DFT results

formula  space group  system  theory  remark  result
In3PSb2  P3m1, trigonal  Sn substitutional on In (Sn_In) (next to 1 P and 3 Sb), 1 out of 12  DFT-PBE  -  density of states within about 0.4 eV of the Fermi level 0.126 states/eV per atom
MgZn3O4 (11-20) surface  P3m1, trigonal  d_slab = 4.9 Å  HSE06@PBE  -  ionization energy 7.3 eV
In2Ga2AsSb3  P1, triclinic  Cd substitutional on Ga (Cd_Ga) (next to 4 Sb), 1 out of 8  DFT (LDA)  doubtful: it includes the strain energy of another functional's geometry  substitution energy 0.6 eV
PtCu2 (010) surface  P21/m, monoclinic  d_slab = 6.7 Å  DFT-r2SCAN  -  work function 4.6 eV
HfZr2CN2 (010) surface  Imm2, orthorhombic  d_slab = 4.6 Å  DFT-PBEsol  -  mean distance to the nearest neighbour 2.200 Å; distance between the film's outermost nuclei 2.368 Å; shortest distance between two atoms 2.153 Å
RhCo (11-20) surface  P-6m2, hexagonal  d_slab = 6.5 Å  DFT-PBEsol  -  net moment 1.3 μB/atom
1T-HfS2  P-3m1  -  PBE+D3(BJ)  -  volume 22 Å³/atom
LaYTa2O8  C2, monoclinic  Zr substitutional on Y (Zr_Y), 1 out of 4  DFT-r2SCAN  -  net spin moment of the cell 1 μB; largest spin moment on one atom 0.344 μB